Computed values

PBEsol gives the (010) surface of Cu2GeS2Se (Imm2) (5.6 Å thick) an electron affinity (EA) of 4.7 eV.
r2SCAN predicts that Ag at the Cu position (Ag_Cu) in CuPt7 (Fm-3m) (1 out of 4) has a density of electronic states g(E) within roughly 0.4 eV on either side of the Fermi level of 1.114 states/eV per atom.
HSE06 gives the (001) surface of AuPd3Cr (C2/c) (6.8 Å thick) (remark: not the ground state) a WF of 4.8 eV.
HSE06 gives AuSrBa2 (P4/mmm) a density of electronic states g(E) within roughly 0.4 eV on either side of the Fermi level of 0.876 states/eV per atom.